DFT results

Formula, Space group, System, Theory, Remark, Result
strontium calcium vanadium oxide SrCa₃V₂O₈, Amm2, -, DFT-HSE06, -, maximum local spin moment 1.046 μB
U2RuGa8, P4/mmm, +1.6% uniaxial strain along [001], DFT-PBEsol, not the ground state; doubtful, maximum local spin moment 1.571 μB
manganese zinc sulfide MnZnS₂, P3m1, spins ferromagnetic, DFT-r2SCAN, -, maximum local spin moment 4.413 μB
sodium neodymium oxide NaNdO₂, R3̄m, at 9 GPa, optPBE-vdW, "doubtful: the cells may be in different spin or electronic states, so their differences needn't come from the stated change", maximum local spin moment 2.828 μB
CaCoS₂O₈, C2/m, spins 120° spiral, DFT-HSE06, -, maximum local spin moment 2.751 μB; relative energy vs. the run started with all spins parallel -1.568 meV per Co atom
cesium thulium sulfide CsTmS₂, R3̄m, -1% biaxial strain in the (0001) plane, r²SCANh, -, maximum local spin moment 1.925 μB
magnesium manganese selenide MgMnSe₂, P4̄m2, at 1.5 GPa, DFT-HSE06, -, maximum local spin moment 4.478 μB
niobium vanadium oxide NbVO₄, Pmc2₁, -, DFT-HSE06, -, maximum local spin moment 1.630 μB